Simulation summary

VMnSb$_{2}$O$_{8}$ (Cmmm) was studied in r2SCAN+U and HSE06, where its strongest infrared line equals 492 cm-1, its strongest infrared line's intensity equals 3922 km/mol, its total infrared intensity equals 9886 km/mol and its highest polar longitudinal frequency equals 802 cm-1. Mn$_{2}$MgSe$_{3}$ (Immm) was studied in HSE06, where its electronic permittivity equals 7.29, its refractive index equals 2.70, its birefringence equals 0.020, its reflectance below the gap equals 0.211 and its electronic polarisability equals 19.6 Å³ per formula unit. GeTeSe (Immm) was studied in r2SCAN + spin-orbit coupling (remark: The undoped crystal's own electrons and holes change the coefficient by 10 μV/K or more up to 10²¹ per cm³ at 300 K, up to 10²¹ at 600 K and up to 10²¹ at 900 K, and the second set's often at heavier doping and lower temperature too. Those values hang on the overlap, and on giving electrons and holes the same relaxation time. r2SCAN can close a real gap), where its undoped conductivity over relaxation time (c, 300 K) equals 42 ×10¹⁸ per Ω m s, its undoped conductivity over relaxation time (c, 600 K) equals 43 ×10¹⁸ per Ω m s and its undoped conductivity over relaxation time (c, 900 K) equals 45 ×10¹⁸ per Ω m s. Within r²SCAN, Bi$_{2}$Ni$_{2}$HfMg (I-42d) is found to have a rms displacement along one axis at 0 K (Mg) of 0.059 Å, a rms displacement along one axis at 0 K (Hf) of 0.030 Å, a rms displacement along one axis at 0 K (Ni) of 0.042 Å and a rms displacement along one axis at 0 K (Bi) of 0.030 Å.